First-principles data

ordered Ba0.5Sr0.5CuO2 (space group Amm2) by r²SCAN -> spacing between the uppermost valence band and the next one of like spin 0.34 eV
C5H5CoN5O3 (space group P-1) by r²SCAN+rVV10 -> spacing between the uppermost valence band and the next one of like spin 0.16 eV